DFT results

Crystal; Symmetry; Functional; Hill-averaged shear modulus GH [GPa]; Aggregate Young's modulus Y (VRH) [GPa]; νH; Longitudinal sound velocity vl (polycrystalline) [km s⁻¹]; Aggregate shear-wave velocity VS [km s⁻¹]; Debye temperature derived from elastic moduli [K]
PbSe3TeZn3; Pm; PET-MAD-S 1.6 (machine-learned potential); 15.00; 40.11; 0.337; 3.210; 1.592; 177.5